First-principles data

RuAl (No. 221), [011]-oriented step edge on the aluminum-terminated (100) face, unreconstructed, one layer high, from the vicinal (6 -1 1) surface with terraces 12.6 Å wide, third lowest-energy edge termination in PBEsol at midway chemical potentials, whose least coordinated atom is Al with 7 neighbours, with 1 fewer Al atom per period than the crystal and its terraces would have
functional: r²SCAN+rVV10 on rescaled PBEsol geometries
remark: run without spin, though a magnetic state lies lower; such dipoles came out smaller than the few measured ones
step dipole moment per repeat unit (positive when it reduces the work function): -0.915 D